Calculated properties

We ran r²SCAN on BaNdO(BO3) (No. 189) (remark: 4f levels left out) and found that its calculated band gap E_g is 3.84 eV.